Task: estimate the DD-PBE0 result for an interstitial N2 molecule in amorphous Ga-Zn oxide (Ga:Zn = 1:2) (remark: a learned potential made the glass; not checked against measurements; a lower hop is often missed; one hop doesn't show how mobile it is).
Answer: standard deviation over sites beside voids of the lowest single-hop barrier (charge 0, N2 moves to another place) 0.46 eV

Task: estimate the HSE06 (relaxed in HSE06) result for an interstitial N2 molecule in 4:2:3 amorphous In-Ga-Zn oxide (ratio In:Ga:Zn) (remark: a learned potential made the glass; not checked against measurements; a lower hop is often missed; one hop doesn't show how mobile it is).
Answer: standard deviation over sites beside voids of the lowest single-hop barrier (charge 0, N2 moves to another place) 0.66 eV